Simulation summary

r2SCAN on r2SCAN+rVV10 geometries gives a freestanding (101̄0)-oriented film of wurtzite GaN (P63mc, 6 cation layers thick) (2×1 surface unit cell, area 33 Å², H₂O adsorbed on both sides, 2 on each) (remark: not checked against measurements) a total energy minus the energies of bulk wurtzite (B4, P63mc) and isolated H₂O at 0 K of -90.8 meV per cation.